Formula & System & Method & Remark & Stable charge with the Fermi level at the VBM of orthorhombic HfO2 [e] & Stable charge with the Fermi level at the CBM of orthorhombic HfO2 [e] \\
\hline
O vacancy near the o-HfO$_2$(100)/a-SiO$_2$ interface & d = 3.0 Å from interface 1 into a-SiO$_2$, local coordination 2 × Si & HSE06 hybrid DFT & one site in one model; shallow levels aren't counted & 2 & 0.00 \\
O vacancy near the o-HfO$_2$(100)/a-Al$_2$O$_3$ interface & distance into orthorhombic HfO$_2$ from interface 1: 5.9 Å, site with 3 Hf bonds & TASK & one site in one model; shallow levels aren't counted; the defect moves or rebonds away from this site & 2 & -2 \\